Calculated properties

Crystal	Space group	Case	Method	Remark	Defect formation enthalpy ΔHf [eV]
RhCo5Pt2	I4/mmm	neutral Rh-on-Co antisite (next to 8 Co and 4 Pt), 32-atom cell, from the pure elements	MACE-MPA-0 (machine-learned potential)	-	0.04
Sc2ZrCoCu2Al3	Amm2	neutral Zr vacancy, 36-atom cell, from the pure elements	LDA	doubtful: it includes the strain energy of another functional's geometry	3.56
orthorhombic S4 Se4 Ta1 W3	No. 44	neutral Ta self-interstitial, 24-atom cell, chemical potentials of the pure elements	rev-vdW-DF2	doubtful: it includes the strain energy of another functional's geometry	1.29
YRh7	Fm-3m	neutral Rh vacancy (next to 12 Rh), 32-atom cell, Y-rich	GGA-PBEsol	-	2.93
monoclinic As1 In6 P4 Sb1	No. 5	neutral vacant P site (site 2 of 4), 36-atom cell, chemical potentials of the pure elements	HSE	doubtful: it includes the strain energy of another functional's geometry	2.78
InAl3P2As2	P-4m2	neutral As-on-Al antisite (next to 2 As and 2 P), 32-atom cell, from the pure elements	r²SCAN	-	2.84
cubic Ga1 O1 Y3	No. 221	neutral antisite Ga on the Y sublattice, 40-atom cell, chemical potentials of the pure elements	optB88-vdW	doubtful: it includes the strain energy of another functional's geometry	1.24
triclinic Cd5 Hg3 Se6 Te2	No. 1	neutral vacant Hg site (next to 4 Se), 32-atom cell, chemical potentials of the pure elements	MACE-MPA-0 (machine-learned potential)	-	0.97
trigonal Ga1 Ge1 In1 Te3	No. 156	neutral Te self-interstitial, 24-atom cell, chemical potentials of the pure elements	r²SCAN	doubtful	2.56
monoclinic S3 Se1 Te2 Zn6	No. 8	neutral vacant S site (site 1 of 3), 24-atom cell, chemical potentials of the pure elements	r²SCAN	-	3.87
cubic Al1 Sn1 V6	No. 200	neutral vacant Sn site, 32-atom cell, chemical potentials of the pure elements	GGA-PBEsol	-	3.82
orthorhombic Al6 Ir5 Rh1	No. 65	neutral antisite Rh on the Ir sublattice (site 2 of 3), 36-atom cell, chemical potentials of the pure elements	optB88-vdW	doubtful: it includes the strain energy of another functional's geometry	-0.35
LaNi3Cu2	P6/mmm	neutral La interstitial, 36-atom cell, from the pure elements	GGA-PBEsol	-	0.55
cubic Al7 Ti1	No. 225	neutral vacant Al site (next to 10 Al and 2 Ti), 32-atom cell, Ti-rich growth conditions	GGA-PBEsol	-	0.81
rhombohedral As3 Ga4 In3 P4	No. 160	neutral vacant In site (next to 3 As and 1 P), 42-atom cell, chemical potentials of the pure elements	GGA-PBEsol	doubtful: it relaxed to a cell whose proportions differ from the given one's by over 8%	2.39
Cd2ZnS2Se	R3	neutral Zn vacancy (next to 4 S), 48-atom cell, from the pure elements	GGA-PBEsol	-	3.73
monoclinic Ag5 Au7	No. 12	neutral vacant Ag site (next to 2 Ag and 10 Au), 36-atom cell, Au-rich growth conditions	HSE	doubtful: it includes the strain energy of another functional's geometry	0.65
trigonal Al1 In7 N8	No. 156	neutral vacant N site (site 1 of 8), 48-atom cell, chemical potentials of the pure elements	MACE-MPA-0 (machine-learned potential)	-	1.10
tetragonal Cl4 Cu1 In1	No. 82	neutral antisite In on the Cu sublattice, 30-atom cell, chemical potentials of the pure elements	WC	-	-0.20
tetragonal Ge2 Mn2 Y1	No. 139	neutral vacant Ge site, 25-atom cell, chemical potentials of the pure elements	GGA-PBEsol	-	3.32
Pd3AuP8	R-3	neutral Au-on-Pd antisite, 24-atom cell, from the pure elements	GGA-PBEsol	-	1.50
orthorhombic Mo3 Ti1	No. 65	neutral antisite Ti on the Mo sublattice (next to 6 Mo and 2 Ti), 36-atom cell, Mo-rich growth conditions	r²SCAN	-	0.09
orthorhombic Ca2 Pt4 Sc1 Si3	No. 21	neutral vacant Si site (8-fold site), 30-atom cell, chemical potentials of the pure elements	PET-OMat-S (machine-learned potential)	-	1.77
Hf3Rh2CuGaAl2	Cm	neutral Hf-on-Rh antisite, 27-atom cell, from the pure elements	PET-OMat-S (machine-learned potential)	-	3.66